First-principles data

Q: What does r²SCAN give for a Zn atom (bonded to 4 O and 1 H; to 4 O without the defect; 2.23 Å from the defect) at interstitial H (charge -1; as H on metal; nearest metals Ga at 1.5 Å, Zn at 2.2 Å, Zn at 2.3 Å, Zn at 2.9 Å and Zn at 3.4 Å) in gallium zinc oxide (amorphous, 1 Ga per 2 Zn) (remark: not checked against measurements; a learned potential made the glass; usually not the lowest form at this charge; without the cell's charged background, about 0.2 eV higher per unit of positive charge; with the core hole its sign may differ)?
A: The initial-state Zn 1s binding-energy shift (relative to its element's mean in the defect-free film) is -0.37 eV and the initial-state Zn 1s binding-energy shift (relative to the same atom without the defect) is -0.07 eV.

Q: What does ωB97M-V//r2SCAN+rVV10 give for the etch step (*O)2Si(OH)2 + HF(g) + HF(g) → (*O)SiF(OH)2 + *OH + HF(g) (HF breaking the Si-O back bond, with a second HF as the proton's relay) on α-quartz SiO2(0001) with 9.7 OH per nm², all in geminal Si(OH)2 pairs (1.44 nm² cell) (remark: r2SCAN+rVV10 missed its lab check on barriers; a higher saddle may lie on the way; a lower path may exist; the saddle covers only a later part of the step; the saddle covers only part of the step)?
A: The reverse barrier (from the adsorbed products) is 0.69 eV.

Task: estimate the scalar-relativistic ωB97M-V result for a two-atom system of uncharged F and Ne in free space (lowest electronic state found, head-on collision, by centre-of-mass energy) (remark: not checked against measurements).
Answer: distance of closest approach (at 1 eV) 1.665 Å, distance of closest approach (at 3 eV) 1.440 Å, distance of closest approach (at 10 eV) 1.191 Å, distance of closest approach (at 30 eV) 0.899 Å, distance of closest approach (at 100 eV) 0.645 Å and distance of closest approach (at 300 eV) 0.4657 Å

Task: estimate the PBE0-D3(BJ)//ωB97X-D3(BJ) result for the gas-phase dissociative electron attachment e⁻ + SbMe2(NHMe) → SbMe(NHMe) + CH3⁻ (remark: not checked against measurements).
Answer: thermochemical threshold energy at 0 K 2.46 eV

Q: What does r2SCAN+rVV10 give for free-standing monolayer WS2 (2H) under 4% biaxial tension?
A: The calculated band gap is 1.02 eV.

Q: What does r2SCAN + a Boltzmann size-effect model give for MgAu2Ga (P63/mmc) ((10-11) top surface, current along [-12-10], single crystal with fully diffuse surfaces) (remark: not checked against measurements; its bulk resistivity comes from a calculation that missed its lab check)?
A: The thin-film resistivity at 295 K (5 nm thick) is 19.6 μΩ cm, the thin-film resistivity at 295 K (10 nm thick) is 13.2 μΩ cm and the thin-film resistivity at 295 K (20 nm thick) is 9.77 μΩ cm.

Q: What does GGA-PBEsol give for beryllium- and hafnium-codoped wurtzite GaN, with 12.5% and 12.5% of cation sites occupied, respectively (stress-free, one quasi-random Ga36Be6Hf6N48 cell) (remark: not checked against measurements)?
A: The lattice constant a is 3.199 Å and the lattice constant c is 5.108 Å.

Task: estimate the rev-vdW-DF2 result for Ni(CO) adsorbed on the Ni/Si-terminated NiSi(111) surface.
Answer: shortest bond from adsorbate Ni to surface Si 2.26 Å, shortest bond from adsorbate Ni to surface Ni 2.49 Å, Ni-C bond length within the adsorbate 1.76 Å and C-O bond length within the adsorbate 1.15 Å

Task: estimate the r2SCAN molecular dynamics result for one impact of a neutral 4 eV Xe atom on bare (111) face of Pt (incident at 45° from the normal, on a line that passes 0.70 Å from Pt at the top and 1.57 Å from Pt at the top, slab at 0 K, depths below the host's highest atom, negative above it) (remark: one trajectory, not a mean).
Answer: kinetic energy of the slab (at 167.1 fs) 0.53 eV, kinetic energy of the slab (at 179.1 fs) 0.76 eV, kinetic energy of the slab (at 215.1 fs) 0.62 eV, kinetic energy of the slab (at 251.1 fs) 0.49 eV, kinetic energy of the slab (at 323.1 fs) 0.67 eV and kinetic energy of the slab (at 359.1 fs) 0.91 eV

Q: What does B3LYP-D4/C-PCM with no outer waters give for the VF7²⁻ ion in water solution (pentagonal bipyramidal, singlet)?
A: The shortest bond length from V to F is 1.798 Å and the longest bond length from V to F is 1.895 Å.

Q: What does HSE06 on r2SCAN+rVV10 geometries give for the 8-formula-unit perovskite SrTiO3 cell containing 2 Y in place of Sr and 1 vacant Sr site (lowest arrangement found, stress-free, space group Pmm2) (remark: not checked against measurements)?
A: The calculated band gap is 3.47 eV.

Q: What does PBE0-D3(BJ)//ωB97X-D3(BJ) give for the gas-phase dissociation Ta(OEt) → Ta + OEt (remark: not checked against measurements; includes a large, rough spin-orbit shift; an atom's spin-orbit lowering may be too small; a structure keeps a stray imaginary mode)?
A: The bond dissociation energy at 0 K is 4.26 eV.

Task: estimate the r2SCAN-D4//PBE0-D3(BJ) result for the gas-phase reaction SnHMe3 → SnMe3 + H.
Answer: bond dissociation enthalpy at 298 K 307.9 kJ/mol

Q: What does HISS give for an O vacancy near the interface of amorphous ZrO2 on amorphous SiO2 (1.5 Å into the amorphous SiO2 from interface 1, total charge +1, reaction: H in the O vacancy → the vacancy + H on a nearby anion) (remark: one path at one site in one model; may include a change elsewhere in the stack; not checked against measurements)?
A: The forward barrier is 2.75 eV, the reverse barrier is 0.51 eV and the reaction energy (final less initial state) is 2.24 eV.

Q: What does rev-vdW-DF2 give for CH2CHC(O)CHCHCHC* on Rh(111)?
A: The net Bader charge on the adsorbate is -0.81 e, the work function change on adsorption (one adsorbate per 1.01 nm²) is -0.86 eV and the highest harmonic wavenumber of the adsorbate is 3046 cm-1.

Q: What does ωB97M-V with measured sublimation enthalpies and rev-vdW-DF2's formation energy of the solid give for the reaction Co(acac)2(g) + AlI3(g) → CoAl(s) + 2 CH3CHCH2(g) + 11/3 CO(g) + 3/2 I2(g) + 1/3 CH4(g) + 1/3 H2O(g) (acac: acetylacetonate) (remark: this method missed its lab check)?
A: The reaction enthalpy at 298 K is 4.91 eV.